Simulation summary

With r²SCAN, we obtain for Ba2CaF6 [Immm] a rms displacement at 298 K (Ba, a) of 0.091 Å, a rms displacement at 298 K (Ba, b) of 0.089 Å, a rms displacement at 298 K (Ba, c) of 0.089 Å, a rms displacement at 298 K (Ca, a) of 0.114 Å, a rms displacement at 298 K (Ca, b) of 0.100 Å and a rms displacement at 298 K (Ca, c) of 0.086 Å. Calculations on magnesium titanate (MgTiO<sub>3</sub>) [P-1, triclinic] with r²SCAN yield a rms displacement at 298 K (O, a) of 0.085 Å, a rms displacement at 298 K (O, b) of 0.091 Å and a rms displacement at 298 K (O, c) of 0.100 Å.